Computed values

| formula | symmetry | system | method | density of states within about 0.2 eV of the Fermi energy [states/eV per atom] | largest single-site spin moment (m_max) [Bohr magnetons] |
|---|---|---|---|---|---|
| hexagonal AgCo (11-20) | P-6m2, No. 187 | t_film = 9.3 Å | PBEsol | 1.198 | 1.794 |